At the DFT (r2SCAN) level, orthorhombic LaSiAs₃ (Pbca, orthorhombic) shows an optical reflectivity R at 450 nm of 34 %, an optical reflectivity R at 550 nm of 28 %, an optical reflectivity R at 633 nm of 25 % and an optical reflectivity R at 650 nm of 25 %.
At the DFT (r2SCAN) level, tetragonal La₂Ni₃Sb₄ (P-4m2, tetragonal) shows an interband contribution to ε2 at 0.5 eV of 34, an interband contribution to ε2 at 0.75 eV of 32, an interband contribution to ε2 at 1 eV of 27, an interband contribution to ε2 at 1.25 eV of 21, an interband contribution to ε2 at 1.5 eV of 19 and an interband contribution to ε2 at 2 eV of 14.
According to r2SCAN+rVV10, monoclinic C₈H₂₀Cl₃NPd (C2/m, monoclinic) has a number of 2p electrons per nitrogen atom in filled states of 2.8, an occupied N 2p band center relative to the valence band maximum of -6.47 eV, a number of 1s electrons per hydrogen atom in filled states of 0.7, an occupied H 1s band center relative to the valence band maximum of -5.00 eV, a number of 4d electrons per palladium atom in filled states of 8.8 and an occupied Pd 4d band center relative to the valence band maximum of -1.52 eV.
According to hybrid DFT (HSE06), trigonal Cs₂KMnI₆ (P-3m1, trigonal) has a maximum absolute site-projected moment within Mn spheres of 4.43 μ_B.